| Crystal | Space group | Functional | Shear modulus [GPa] | Young's modulus [GPa] | Poisson ratio | Density [g/cm³] | Hydrostatic bulk modulus [GPa] | Universal anisotropy index |
|---|---|---|---|---|---|---|---|---|
| YPd8 | I4/mmm | r²SCAN | 47.7 | 130 | 0.36 | 10.9 | 159 | 1.6 |
| Sc$_4$GaN$_3$ | P6$_3$/mmc, No. 194 | r²SCAN | 113 | 271 | 0.20 | 4.47 | 151 | 0.03 |